r2SCAN+rVV10 run on Hf2TiSiO8 (Imm2) finished: direction-averaged hole mass mh (harmonic mean) = 1.761 m_0